Formula	System	Theory	Remark	Result
germanium (100)-(2×1) surface passivated with one SH and one H per dimer, SH groups in a line on one side of the dimer row	reaction S-H* + TiCl4 → S-TiCl3* + HCl (first ligand exchange), lateral cell area of 1.28 nm²	rev-vdW-DF2//r2SCAN+rVV10	r2SCAN+rVV10 missed its lab check on barriers	activation barrier (from the adsorbed state) 0.70 eV; transition-state energy (relative to the separated reactants) 0.33 eV; reverse barrier (from the adsorbed products) 0.03 eV; overall barrier (largest rise from any state to a later one, desorption included) 0.70 eV
otherwise clean Si(001)-2×1	reaction SnCl3* → SnCl2* + Cl* (decomposition of an adsorbed fragment; the group's Cl moves to a surface Si atom that is three or more bonds from its site, and its Sn atom bonds to a surface Si atom that is three or more bonds from its site) at the two atoms of one dimer (Si-SnCl3 and Si-Cl), 2.36 nm² cell	HSE06-D3(BJ)//r2SCAN+rVV10	r2SCAN+rVV10 missed its lab check on barriers; a higher saddle may lie on the way; may be too high, as neighbouring dimers tilt alike at a saddle; the saddle covers only a later part of the step; the surface rearranged as it relaxed	activation barrier (from the start of the path) 0.11 eV; overall barrier (largest rise from any state to a later one) 0.20 eV
(0001) surface of α-quartz SiO₂ with 9.7 F per nm²	etch step (*O)SiF3 + Cl(g) → *O• + SiClF3(g) (Cl• breaking the last Si-O back bond, from the Si side; once the site has reacted with 1 HF), A = 1.44 nm² per surface cell	rev-vdW-DF2//r2SCAN+rVV10	r2SCAN+rVV10 missed its lab check on barriers; semilocal DFT tends to lower or remove radicals' barriers	activation barrier (from the adsorbed state) 1.13 eV; reverse barrier (from the adsorbed products) 0.16 eV; overall barrier (largest rise from any state to a later one, desorption included) 1.32 eV
β-phase Si₃N₄(0001) with surface densities of 6.0 nm⁻² for fluorine and 6.0 nm⁻² for NH	ligand transfer F* + In(CH3)3 → CH3* + InF(CH3)2, which hands CH3 to a top Si atom (originally bonded to 3 N and 1 F), A = 1.50 nm² per surface cell	rev-vdW-DF2//r2SCAN+rVV10	r2SCAN+rVV10 missed its lab check on barriers; a higher saddle may lie on the way	activation barrier (from the adsorbed state) 1.76 eV; transition-state energy (relative to the separated reactants) 1.30 eV; reverse barrier (from the adsorbed products) 1.65 eV; overall barrier (largest rise from any state to a later one, desorption included) 1.76 eV
bare GaAs(110)	reaction AlMe3 → AlMe2* + Me* (dissociative adsorption), 1.35 nm² cell	HSE06-D3(BJ)//r2SCAN+rVV10	r2SCAN+rVV10 missed its lab check on barriers	activation barrier (from the adsorbed state) 0.26 eV; transition-state energy (relative to the separated reactants) -1.17 eV; reverse barrier 0.39 eV